formula, symmetry, system, method, electronic density of states near the Fermi level (within about 0.2 eV) [states/eV per atom]
(1 0 0) Ta3Ga2 surface, P4/mbm, d_slab = 3.4 Å, GGA-PBE, 0.959
(1 0 0) Zr5CN4 surface, C2/m, d_slab = 14.0 Å, r²SCAN, 0.295